Calculated properties

1. MnPb2 (I4/mcm), +4.5% shear strain between [110] and [001]: hybrid DFT (HSE06) (remark: without LO-TO splitting) highest phonon wavenumber at q = 0 (without LO–TO splitting) 173 1/cm
2. HfV3P2 (I4mm): PET-OMat-S (machine-learned potential) (remark: without LO-TO splitting) highest phonon wavenumber at q = 0 (without LO–TO splitting) 411 1/cm
3. SiSSe (Ima2), at 4 gigapascals: HSE06+D3 (remark: without LO-TO splitting) highest phonon wavenumber at q = 0 (without LO–TO splitting) 613 1/cm
4. hcp Hf (P63/mmc), +0.5% biaxial strain in the (10-10) plane: PET-MAD-S 1.6 (machine-learned potential) (remark: without LO-TO splitting) highest phonon wavenumber at q = 0 (without LO–TO splitting) 106 1/cm
5. Ta3Co2In3 (P-62m): DFT (r2SCAN) (remark: without LO-TO splitting) highest phonon wavenumber at q = 0 (without LO–TO splitting) 214 1/cm
6. GaPV2O8 (C2/m), cell parameters taken from AlGaV2O8: SevenNet-l3i5 (machine-learned potential) (remark: without LO-TO splitting) highest phonon wavenumber at q = 0 (without LO–TO splitting) 826 1/cm
7. In2Ga2S3Se (R3m), under biaxial strain of +2% in the (0001) plane: SevenNet-0+D3(BJ) (machine-learned potential) (remark: without LO-TO splitting) highest phonon wavenumber at q = 0 (without LO–TO splitting) 299 1/cm
8. Zr6C5 (C2/m): PET-OMAD-S (machine-learned potential) (remark: without LO-TO splitting) highest phonon wavenumber at q = 0 (without LO–TO splitting) 634 1/cm